Computed values

MgAl2GeN4 (I-42m); HSE06; theoretical Eg^dir 4.70 eV
Nd2Ga2Ge (Cmcm); r2SCAN; theoretical density 7.09 g/cm^3; energy relative to competing phases -1 meV/atom; N(EF) 0.38 per eV per atom
BaTbSb (I4/mmm); r2SCAN, with independent particles; imaginary part of the film's refractive index at 193 nm 1.92; real part of the film's complex refractive index at 193 nm 1.19; layer thickness d (OD = 3, λ = 193 nm) 58 nm
Ta3W2Os (Cmmm); the Boltzmann equation for a metal (r2SCAN, scaled by Ziman's formula, with PBEsol's spin-orbit correction); r2SCAN Ziman electron-phonon resistivity at 77 K, SOC-corrected where applicable 1.64 μΩ cm
hafnium tritelluride (P2_1/m); r2SCAN+D4; mean atomic volume 30 A^3/atom
SrSn3Te4 (R-3m); r2SCAN+rVV10 with independent particles and HSE06's gap, at long wavelengths; independent-particle birefringence Δn in the long-wavelength limit 0.334; independent-particle refractive index in the long-wavelength limit 4.46
LiSmTe2 (R-3m); r2SCAN (remark: 4f moments left out); net magnetic moment μ 0.0 μB/atom
Hg3BeSe4 (P-43m); r2SCAN; r2SCAN-BTE phonon thermal conductivity at room temperature, maximised over all directions 0.86 W m-1 K-1
Ba6Pd2Ag (P-31m); PBEsol; logarithmic average phonon frequency ω_log 5.8 meV; electron–phonon coupling constant times mean square phonon energy 10 meV²
Al2SnTe (I-42d); r2SCAN's bands fitted to HSE06's (with spin-orbit coupling); input bandgap (HSE06+SOC) 1.47 eV
Nb3AlC2 (P6_3/mmc); PBEsol; bulk modulus K 215 GPa
CrSnSbO6 (P4_2nm); r2SCAN+U; mean atomic volume 11 A^3/atom
Ag2ZnSiS4 (Pc), temperature: 300; Boltzmann equation in PBEsol; average lattice thermal conductivity at room temperature from the Boltzmann transport equation (PBEsol) 0.80 W m-1 K-1; smallest principal value of the PBEsol BTE lattice thermal conductivity tensor at room temperature 0.76 W m-1 K-1; max/min anisotropy ratio of κ_lat at room temperature from Boltzmann transport calculations using the PBEsol functional 1.15; average phonon linewidth-to-frequency ratio at room temperature from the Boltzmann transport equation with PBEsol 3.71 %; ratio of off-diagonal to total phonon thermal conductivity at room temperature in a PBEsol BTE calculation 15.29 %
GaSiO3 (C2/c), (11-1) surface; r2SCAN; valence band maximum below the vacuum level 7.4 eV
Gd3CuO6 (P-1); PBEsol; net magnetic moment μ 0.0 μB/atom
MoCoB2 (Pnma), (102) surface; r2SCAN; specific surface energy 3.0 J m-2